compound & space group & case & functional & defect formation enthalpy ΔH$_f$ [eV] \\
\hline
cubic Sc$_4$Sn$_3$ & I$\bar{4}$3d & neutral scandium self-interstitial, supercell of 28 atoms, under tin-rich conditions & MACE-MPA-0 (machine-learned potential) & 3.34 \\